PBEsol run on Pb4SnSTe4 (space group Cm) finished: lattice constant a = 7.716 Å, lattice parameter b = 4.456 Å, unit-cell parameter c = 18.35 Å, mass per unit volume = 7.922 g/cm³, ⟨d_NN⟩ = 3.118 Å, lattice angle β of the conventional cell = 98.06 degrees
HSE06 run on ScFe2Al4 (space group I4/mmm), point defect V_Sc^{0}, 28-atom supercell, elemental reference states (remark: doubtful: it includes the strain energy of another functional's geometry) finished: formation energy E_f = 0.8 eV